With SevenNet-l3i5 (machine-learned potential), we obtain for the scandium aluminum nitride Sc5Al3N8 (space group Pmmm, no. 47) a ΔH_f of -1.61 eV per atom.
Calculations on substitutional magnesium on the lithium site (MgLi) in lithium iridium fluoride LiIrF6 (space group R-3, no. 148) (1 in 4) with PBEsol yield a density of states within about 0.4 eV of the Fermi energy of 0.515 states/eV per atom, a spin polarization near the Fermi level of -83.14 %, a total spin moment per cell of 7 μB and a maximum spin magnetic moment on a single atom of 0.982 μB.
Calculations on the intermetallic TiIrCuAl(110) surface (space group F-43m, no. 216) (10.7 Å film) with LDA (remark: doubtful: it includes the strain energy of another functional's geometry) yield a surface formation energy of 2.05 J/m2.
Calculations on substitutional gold on the copper site (AuCu) in intermetallic NiCu2Al3 (space group P4/mmm, no. 123) (1 in 8) with PBEsol yield a substitutional energy of -0.08 eV.
Calculations on the (010) surface of ScRhGe (space group Pnma) (8.2 Å film) with r²SCAN yield a nearest-neighbor distance averaged over all atoms of 2.508 Å, a slab thickness d between the centres of the outermost atoms of 6.710 Å and a shortest nearest-neighbor distance of 2.395 Å.
With HSEsol, we obtain for the (010) facet of lanthanum nickel telluride La5NiTe2 (space group Pbam, no. 55) (12.5 Å film) (remark: doubtful: it includes the strain energy of another functional's geometry) a surface formation energy of 0.76 J/m2.
Calculations on a neutral missing cesium atom (VCs) (site 1 of 2) in cesium carbide CsC (space group P31m, no. 157) (36-atom cell) with LDA (remark: doubtful: the moment doesn't fit the electron count, so bands are partly filled on this k-mesh) yield a computed largest E_g near the Fermi energy of 2.905 eV and a computed E_LUMO − E_HOMO of 0.000 eV.
Calculations on substitutional silver on the tungsten site (AgW) in α-WP2 (1 in 12) with HSE06 yield a density of states within about 0.4 eV of the Fermi energy of 0.220 states/eV per atom.
With r²SCAN, we obtain for substitutional cobalt on the nickel site (CoNi) (8-fold site) in Ni3Sb2As2 (space group P2_1/c, no. 14) (1 in 12) a substitutional energy of 0.30 eV.
Calculations on intermetallic YScIrNi (space group F-43m, no. 216) with r²SCAN yield a mean atomic volume of 17.9 Å³/atom.
Calculations on the intermetallic TiCo(001) surface (space group Cmcm, no. 63) (6.0 Å film) with PBEsol yield a density of states within about 0.2 eV of the Fermi energy of 0.965 states/eV per atom.
Calculations on substitutional indium on the aluminum site (InAl) in lutetium aluminum oxide LuAlO3 (space group Imma, no. 74) (1 in 8) with LDA yield a computed largest E_g near the Fermi energy of 4.189 eV and a computed E_LUMO − E_HOMO of 4.189 eV.
With HSE06, we obtain for a neutral La vacancy in LaTa2Ru3 (space group P4/mmm) (24-atom cell) a density of states within about 0.4 eV of the Fermi energy of 0.459 states/eV per atom.
Calculations on a neutral Zn vacancy in La2ScZn (space group P4mm) (32-atom cell, from the pure elements) with PBEsol yield a formation enthalpy of 1.43 eV.
Calculations on a neutral missing nitrogen atom (VN) (site 2 of 6) in scandium aluminum nitride ScAl5N6 (space group P3m1, no. 156) (48-atom cell, from the pure elements) with r²SCAN+rVV10 yield a formation enthalpy of 4.50 eV.
With HSE06, we obtain for substitutional sulfur on the oxygen site (SO) (site 1 of 2) in β-RbCO2 (1 in 16) a lattice parameter a of 6.326 Å, a b-axis lattice constant of 11.76 Å, a c-axis length of 3.733 Å, an average distance from the impurity site to its closest neighbour of 1.696 Å and a volume change per atom of 5.001 %.